Simulation summary

* Pb3P2Se6 (P-3): PET-OMAD-S (machine-learned potential) formation enthalpy -0.28 eV per atom
* Ga4NP2As (P-4m2), neutral Ga on the As site (Ga_{As}), 32-atom cell: MVS (remark: doubtful: the moment doesn't fit the electron count, so bands are partly filled on this k-mesh) net μ_spin per cell 0.661 μB, maximum site-projected spin moment 0.070 μB